First-principles data

HSE06 (partly with r²SCAN force constants) + T-matrix and Boltzmann transport predicts that Cl at the As position in c-BAs (charge +2, no free-carrier scattering, 1e20 defects/cm³) (remark: the same calculation in r2SCAN missed its lab check on dopants that give free carriers; from a small supercell, whose images affect the defect strongly; rough, as an atom is too loosely held to be harmonic) has an average mass-only phonon-defect scattering rate at 1.5 THz of 0.057 ns⁻¹, an average mass-only phonon-defect scattering rate at 2 THz of 0.18 ns⁻¹, an average mass-only phonon-defect scattering rate at 3 THz of 0.96 ns⁻¹, an average mass-only phonon-defect scattering rate at 4 THz of 3.7 ns⁻¹, an average mass-only phonon-defect scattering rate at 6 THz of 27 ns⁻¹ and an average mass-only phonon-defect scattering rate at 8 THz of 47 ns⁻¹.